Computed values

Compound & Symmetry & Functional & Formation energy [eV/atom] \\
\hline
Cd$_{5}$ZnSe$_{2}$Te$_{4}$ & P3m1 & PET-OMAD-S (machine-learned potential) & -0.43 \\